DFT results

With r2SCAN, we obtain for Zn substituting for Cu (site 3 of 3) in Sr2LaCu9 in C2/m (1 in 27) a substitution energy E_sub of -0.34 eV.

Calculations on Bi substituting for Mo (site 3 of 3) in HfMoN2 in P312 (1 in 9) with HSE06 yield a substitution energy E_sub of 5.47 eV.

With MACE-MPA-0+D3(BJ) (machine-learned potential), we obtain for the Al_{Sn} defect (next to 5 Se and 1 Te) in ordered SnSe1.5Te0.5 in Pm, monoclinic (1 of 8 replaced) a substitution energy E_sub of -0.68 eV.

With PET-OMat-S (machine-learned potential), we obtain for Rb substituting for K (next to 4 K, 3 Mg and 4 Sn) in K4MgCdSn2 in P-6m2 (1 in 16) a substitution energy E_sub of 0.14 eV.

With HSE06, we obtain for the P_{Se} defect (2-fold site) in Ag2TeSe4 in Pbam, orthorhombic (1 of 16 replaced) (remark: doubtful: the cells may differ in a second way, such as a distortion that only some of them made, so their differences needn't come from the stated change) a substitution energy E_sub of -0.20 eV.

Calculations on the Al_{Si} defect in ThCr2Si2-type NpCo2Si2 (1 of 10 replaced) with MACE-MPA-0 (machine-learned potential) (remark: not the ground state) yield a substitution energy E_sub of 0.95 eV.

With PBEsol, we obtain for the Sc_{Y} defect in YIrZn in P31m, trigonal (1 of 9 replaced) a substitution energy E_sub of 0.11 eV.

With r2SCAN, we obtain for the Se_{S} defect in AgPS in Pnma, orthorhombic (1 of 8 replaced) a substitution energy E_sub of 0.29 eV.

With WC, we obtain for the Pb_{Sc} defect (site 2 of 2) in YScO3 in R3, rhombohedral (1 of 8 replaced) (remark: doubtful: it includes the strain energy of another functional's geometry) a substitution energy E_sub of 7.27 eV.

With PBEsol, we obtain for the Ge_{Sc} defect in rock-salt ScSe in Fm-3m, cubic (1 of 16 replaced) a substitution energy E_sub of 3.31 eV.

With PBEsol, we obtain for the Si_{P} defect in KPO2F2 in Pnma, orthorhombic (1 of 4 replaced) a substitution energy E_sub of 1.13 eV.

With PET-OMAD-S (machine-learned potential), we obtain for the Cd_{Zn} defect (next to 4 Hf, 4 Y and 3 Zn) in Y2Hf3Zn2 in R3m, rhombohedral (1 of 8 replaced) a substitution energy E_sub of 0.26 eV.

With PET-OMat-S (machine-learned potential), we obtain for the Sb_{Se} defect (next to 3 Cu and 1 Ge) in orthorhombic Cu2GeSe3 in Imm2, orthorhombic (1 of 15 replaced) a substitution energy E_sub of 1.18 eV.

With PBEsol, we obtain for the Pb_{In} defect in CuAu-ordered CuInS2 (1 of 8 replaced) a substitution energy E_sub of 1.27 eV.

With PET-MAD-S 1.6 (machine-learned potential), we obtain for Hf substituting for Zn in InGaZnO4 in R3m (1 in 4) a substitution energy E_sub of -2.02 eV.

Calculations on the Hg_{In} defect in AuAg2In in P4/mmm, tetragonal (1 of 8 replaced) with HSE06 yield a substitution energy E_sub of 0.28 eV.

Calculations on the Ge_{Ir} defect in IrSn in P-3m1, trigonal (1 of 18 replaced) with r2SCAN+SOC (remark: doubtful: it includes the strain energy of another functional's geometry) yield a substitution energy E_sub of 0.70 eV.

Calculations on the S_{O} defect in BaH4O2Br2 in C2/c, monoclinic (1 of 16 replaced) with r2SCAN yield a substitution energy E_sub of 3.23 eV.

With HSE06, we obtain for the N_{S} defect (site 2 of 6) in Mo3SnS6Se2 in P3m1, trigonal (1 of 18 replaced) (remark: doubtful: it includes the strain energy of another functional's geometry) a substitution energy E_sub of 2.52 eV.

Calculations on the Sb_{Cu} defect in anti-ReO3 Cu3N (1 of 24 replaced) with r2SCAN+SOC (remark: doubtful) yield a substitution energy E_sub of 1.58 eV.

With r2SCAN+SOC, we obtain for the Ag_{Bi} defect in Sc4ZrNi2Bi in Fmmm, orthorhombic (1 of 4 replaced) (remark: doubtful: it includes the strain energy of another functional's geometry) a substitution energy E_sub of 1.27 eV.

Calculations on the Ni_{Bi} defect in rhombohedral Ba2BiTaO6 (1 of 4 replaced) with PBEsol (remark: doubtful) yield a substitution energy E_sub of 1.77 eV.

With LDA, we obtain for the Si_{In} defect in La4InGa2 in R-3m, rhombohedral (1 of 4 replaced) (remark: doubtful: it includes the strain energy of another functional's geometry) a substitution energy E_sub of 0.17 eV.

Calculations on the Si_{C} defect (site 2 of 2) in Hf5Ga2C3 in C2/m, monoclinic (1 of 9 replaced) with optPBE-vdW (remark: doubtful: it includes the strain energy of another functional's geometry) yield a substitution energy E_sub of 3.19 eV.